Compound  Case  Theory  Remark  Electron affinity χ [eV]
zirconium dibromide  two-dimensional structure  r²SCAN  -  3.82
WMoSe₄  two-dimensional structure  GGA-PBE  -  4.96
Zr₄S₅Se₃  two-dimensional structure  GGA-PBE  -  5.27
Bi₃SbTe₆  two-dimensional structure  GGA-PBEsol  -  4.43
PbBrI  two-dimensional structure  HSEsol  doubtful  3.74
BiSb₃Te₆  two-dimensional structure, in-plane strain: +2%, biaxial  RPBE+D3  -  4.31
Sb₂Se₂Te  two-dimensional structure, uniaxial strain εyy = +0.75%, y in-plane and ⊥ shortest lattice vector  GGA-PBE  -  4.82
ZrSSe  sheet, +1% biaxial strain in its plane  GGA-PBEsol  doubtful  5.14
ZrPtS₄  two-dimensional structure, uniaxial strain εyy = -2%, y in-plane and ⊥ shortest lattice vector  GGA-PBEsol  -  5.14
GeBiSbTe₄  two-dimensional structure, in-plane strain: +1.2%, biaxial  DFT-LDA  doubtful  5.39
copper tungsten sulfide  two-dimensional structure  r²SCAN  -  4.10
BiInSb₄Te₉  two-dimensional structure, in-plane strain: -0.8%, biaxial  HSE06@PBE  doubtful  4.41
lead chloride  two-dimensional structure, in-plane strain: +1.5%, biaxial  HSE  -  3.90
Hf₂ZrSe₆  two-dimensional structure, in-plane strain: +3%, biaxial  PBE0@PBE  -  4.20
SnSSe  sheet, +0.75% uniaxial strain in its plane, at right angles to a shortest lattice vector  rev-vdW-DF2  -  5.61
ScBiSb₂Se₂Te₄  two-dimensional structure  SCAN  doubtful  4.64
arsenic  two-dimensional structure, in-plane strain: -2%, biaxial  PBE+D3  -  3.61
PbAsSe  two-dimensional structure  PBE+D3(BJ)  -  4.80
CdSnO₂  two-dimensional structure  GGA-PBE  -  3.27
MnLa₂Se₂Te₂  two-dimensional structure  vdW-DF2  -  5.10
molybdenum diselenide  two-dimensional structure, constrained to the MoS₂ lattice  HSE06@PBE  -  3.45
ZrS2  sheet  WC  -  5.34
cadmium chloride  two-dimensional structure, uniaxially strained in-plane by +3%, normal to a shortest lattice vector, remaining dimensions unchanged  DFT-LDA  -  4.39
Sn₂S₃Se  two-dimensional structure  rSCAN  doubtful  5.18
In₂Sb₂S₃Te₂Se  two-dimensional structure  HSE06@PBE  doubtful  3.83
NiPtO₄  two-dimensional structure, in-plane strain: +4%, biaxial  r²SCAN  -  6.96
W₂Se₃Te  two-dimensional structure, uniaxially strained in-plane by +2.25%, normal to a shortest lattice vector, remaining dimensions unchanged  r²SCAN  doubtful  4.04
ScTeCl  two-dimensional structure, ε = +2% along the shortest lattice translation, zero transverse strain  r2SCAN+rVV10  -  4.91
AsP  two-dimensional structure, in-plane strain: +1.5%, biaxial  PBE+D3  -  3.82
phosphorus  two-dimensional structure  r²SCAN  -  4.13
MoWTe₄  two-dimensional structure, in-plane strain: -0.75%, biaxial  DFT-LDA  -  3.82
Bi2ScSbSe2Te4  sheet, +3% biaxial strain in its plane  HSE  doubtful  4.76